Computed values

According to DFT (PBEsol), W7Ni [I4/mmm] has an atomic volume of 15 A^3/atom.

According to r2SCAN+D3(BJ), C8H2Cl4O4 [C2/m] (P = 3 GPa) (remark: doubtful) has an effective mass of electrons of 2.10 m₀.